DFT results

| compound | case | functional | remark | formation energy ΔE_f with respect to gaseous NH3 and H2 [eV] |
|---|---|---|---|---|
| NH2 adsorbed on Rh(111) precovered with 2.5 Me-amd per nm² | 1.57 nm² cell, Me-amd: N,N'-dimethylacetamidinate | optB88-vdW//rev-vdW-DF2 | the same calculation in rev-vdW-DF2 missed its lab check on clean surfaces | -0.37 |